Within RPBE ΔSCF on r2SCAN+rVV10 geometries, a W atom (in C12H30N4W; bonded to 4 N, and to N of the surface) of reacted W(NtBu)2(NMe2)2 (split into C10H24N3W (on N and Ta) and C2H6N (on Ta)) on distorted cubic TaN(100) without adsorbates (coverage 0.65 per nm²) (remark: not checked against measurements; the thin slab distorts; the surface is metastable, as it has a lower form; the slab is probably too thin, so it may be 0.4 eV off; other products may be lower; less sure for a transition metal in a compound) is found to have a core-level W 4f7/2 binding-energy shift (relative to W bonded to 4 N in gaseous W(NtBu)2(NMe2)2, after adding the adsorbate-free surface's work function) of -2.24 eV.